First-principles data

## TiNbMoZn(110) surface (P4mm), 6.9-Å-thick slab
DFT-LDA results
electron work function: 4.28 eV

## Ta$_4$NbFe (C2/m)
PET-OMat-S (machine-learned potential) results
volume: 17.0 Å³ per atom

## TiGa$_2$, film, in (001) orientation,, approx. thickness 12 Å, In instead of the outermost Ga
DFT (PBEsol) results
calculated electronic band gap: 0.00 eV

## Cs$_2$TlMnCl$_6$, film, in (110) orientation,, approximately 8 Å thick, indexed in the ordered unit cell, with I on the outermost Cl sites
PBEsol+U results
remark: doubtful
electron work function: 5.59 eV

## Sr$_2$CaAg$_3$(10-10) surface (P-3m1), 13.9-Å-thick slab
PET-OMAD-S (machine-learned potential) results
surface formation energy: 0.57 J/m²

## CoPt$_2$(001) surface (Cmcm), 5.7-Å-thick slab
DFT (PBEsol) results
net spin moment: 0.90 μB per atom

## Nb5WCN5 (No. 8), neutral nitrogen vacancy defect (VN) (site 3 of 5), 36-atom supercell
r2SCAN meta-GGA results
mean outward relaxation of the nearest neighbours around the defect: 0.011 Å
displacement d$_{max}$ of the most displaced host atom: 0.048 Å

## Ag$_7$Al (Immm)
DFT (PBEsol) results
cell length a: 5.709 Å
unit-cell parameter b: 5.718 Å
cell parameter along the c axis: 8.060 Å
ρ: 9.870 g/cm3
mean nearest-neighbor separation: 2.853 Å
average distance from Al to its 12 nearest neighbors: 2.855 Å

## LiFeAl$_2$O$_6$(010) surface (C2/m), 8.4-Å-thick slab
r²SCAN+rVV10 results
remark: not the ground state
VBM depth below vacuum: 6.68 eV

## CoPt4Ni4 (I4/mmm)
HSE06 hybrid DFT results
net spin moment: 0.81 μB per atom

## CaTl$_2$PbBr$_6$ (R3)
DFT-LDA results
remark: doubtful
m$_h$* (harmonic average over directions): 1.496 m₀

## ZrPdNiSn (F-43m), neutral point defect V$_\text{Zr}$, pure-element reservoirs, 32-atom supercell
r2SCAN meta-GGA results
energy of formation: 2.42 eV